Calculated properties

DFT-r2SCAN run on Fe3Ti in Fm-3m finished: vF (rms) = 3.87 10⁵ m/s, ωp↑² − ωp↓² (↑ majority spin, ↓ minority spin) = -2.5 eV²
DFT-r2SCAN run on Al3Pd5 in Pbam finished: vF (rms) = 4.78 10⁵ m/s
DFT-r2SCAN run on Be2Ni2Pd in I4/mmm finished: vF (rms) = 5.28 10⁵ m/s
DFT-r2SCAN run on CaCuO2 in P4/mmm finished: vF (rms) = 7.03 10⁵ m/s, ħω_p,max − ħω_p,min (r²SCAN) = 4.69 eV
DFT-r2SCAN run on CoPZr in Pnma finished: vF (rms) = 2.22 10⁵ m/s
DFT-r2SCAN run on D022 Ni3Ta in I4/mmm finished: vF (rms) = 4.87 10⁵ m/s
DFT-r2SCAN run on RuSiY in P4/nmm finished: vF (rms) = 3.86 10⁵ m/s, ratio of the second-smallest to the smallest plasma frequency = 1.0
DFT-r2SCAN run on NSr in C2/m finished: vF (rms) = 2.26 10⁵ m/s, r2SCAN plasma frequency anisotropy ωp,max/ωp,mid = 1.6
DFT-r2SCAN run on Ti4GaAlN2 in P-6m2 finished: vF (rms) = 3.95 10⁵ m/s, ratio of the second-smallest to the smallest plasma frequency = 1.2
DFT-r2SCAN run on GeIrTh in Pnma finished: vF (rms) = 2.83 10⁵ m/s, ωp,max/ωp,min = 1.61
DFT-r2SCAN run on HfMgSb in I4/mmm finished: vF (rms) = 6.76 10⁵ m/s, ratio of the second-smallest to the smallest plasma frequency = 4.3
DFT-r2SCAN run on PPdSr in P-6m2 finished: vF (rms) = 6.83 10⁵ m/s, ratio of the second-smallest to the smallest plasma frequency = 10.2
DFT-r2SCAN run on CrB-type AlZr in Cmcm finished: vF (rms) = 5.12 10⁵ m/s
DFT-r2SCAN run on L12 FeNi3 in Pm-3m finished: vF (rms) = 5.80 10⁵ m/s, ωp↑² − ωp↓² (↑ majority spin, ↓ minority spin) = 35.0 eV²
DFT-r2SCAN run on PbS4Ta2 in R-3m finished: vF (rms) = 4.69 10⁵ m/s, average plasma frequency parallel to the layers calculated with r2SCAN = 4.79 eV
DFT-r2SCAN run on Mo3B4 in Immm finished: vF (rms) = 5.52 10⁵ m/s
DFT-r2SCAN run on RuCuBe2 in P4/mmm finished: vF (rms) = 6.79 10⁵ m/s, ratio of the second-smallest to the smallest plasma frequency = 1.3
DFT-r2SCAN run on FeP3 in Pnma finished: vF (rms) = 3.30 10⁵ m/s
DFT-r2SCAN run on ReTiV2 in Fm-3m finished: vF (rms) = 4.45 10⁵ m/s
DFT-r2SCAN run on C2ClLa2 in C2/c finished: vF (rms) = 5.14 10⁵ m/s, ratio of the second-smallest to the smallest plasma frequency = 4.6
DFT-r2SCAN run on Mg3In in R-3m finished: vF (rms) = 9.12 10⁵ m/s, ratio of the second-smallest to the smallest plasma frequency = 1.0
DFT-r2SCAN run on BeOs2Si in Fm-3m finished: vF (rms) = 8.43 10⁵ m/s
DFT-r2SCAN run on Nb4PdSn2Si in I4/mcm finished: vF (rms) = 2.14 10⁵ m/s
DFT-r2SCAN run on CsRh2S2 in I4/mmm finished: vF (rms) = 4.07 10⁵ m/s, ratio of the second-smallest to the smallest plasma frequency = 2.5